Within the RPA on formation and cohesion (on r2SCAN's orbitals), scheelite-type sodium perrhenate is found to have a cohesive energy in the random-phase approximation of 5.00 eV per atom and a random-phase-approximation (RPA) formation energy of -1.88 eV per atom. In experiments on it, the formation enthalpy is -1057.1 kJ/mol, or -1.826 eV/atom (298 K).